With harmonic transition-state theory on rev-vdW-DF2, we obtain for the reaction RuO(tmm)* → RuO* + tmm* on Ru(0001) (tmm: trimethylenemethane) (remark: this method missed its lab check on barriers) a log₁₀ of the forward rate constant kf (s⁻¹) at 200 °C of 5.1, a log₁₀ of the forward rate constant kf (s⁻¹) at 300 °C of 6.6, a log₁₀ of the forward rate constant kf (s⁻¹) at 400 °C of 7.6 and a log10 of the reverse rate constant in s⁻¹ at 300 °C, per site at unit coverages of 6.8.